Q: What does rev-vdW-DF2 give for the reaction TiCl4* + SiH3* → TiCl3* + SiH3Cl* on Si-terminated TiSi(210) (axes b < c < a)?
A: The Ti-Cl bond length in the transition state (breaking bond) is 2.37 angstrom, the Cl···Si distance in the TS geometry (bond making) is 2.83 angstrom, the abs(ν_imag) at the TS, rigid slab is 125 cm-1, the net QTAIM charge on the adsorbate in the transition state is -1.03 e and the ΔZPE‡ (forward) is -0.02 eV.

Q: What does rev-vdW-DF2 give for the reaction Ti(N(CH3)2)2Cl2* + Si* → Ti(N(CH3)2)2Cl* + SiCl* on Si-terminated C54-TiSi2(111) (remark: the barrier may be too low, as DFT didn't follow the whole path)?
A: The Ti-Cl bond length in the transition state (breaking bond) is 2.40 angstrom, the Cl···Si distance in the TS geometry (bond making) is 2.61 angstrom, the abs(ν_imag) at the TS, rigid slab is 88 cm-1, the net QTAIM charge on the adsorbate in the transition state is -1.12 e and the ΔZPE‡ (forward) is -0.04 eV.

Task: estimate the rev-vdW-DF2 result for the elementary step Ti(NH)Cl4* → Ti(NH)Cl3* + Cl* at the N/Ti-terminated (100) surface of TiN.
Answer: Ti-Cl bond length in the transition state (breaking bond) 3.79 angstrom, abs(ν_imag) at the TS, rigid slab 28 cm-1, net QTAIM charge on the adsorbate in the transition state -1.47 e and ΔZPE‡ (forward) -0.01 eV

Q: What does rev-vdW-DF2 give for the reaction Al(N(CH3)2)3* + TiCpCl3* → Al(N(CH3)2)3Cl* + TiCpCl2* on Al-terminated Al3Ti(110)?
A: The Ti-Cl bond length in the transition state (breaking bond) is 3.43 angstrom, the Al···Cl distance in the TS geometry (bond making) is 2.81 angstrom, the abs(ν_imag) at the TS, rigid slab is 67 cm-1, the net QTAIM charge on the adsorbate in the transition state is -2.12 e and the ΔZPE‡ (forward) is 0.01 eV.